Simulation summary

ZrO2 (space group P42/nmc), Pt on Zr's site by r²SCAN -> shortest Pt–O separation, defect charge -2 1.97 Å, Pt dopant offset from the lattice site at q = -2 1.10 Å, shortest Pt–O separation, defect charge -4 1.98 Å, Pt dopant offset from the lattice site at q = -4 1.22 Å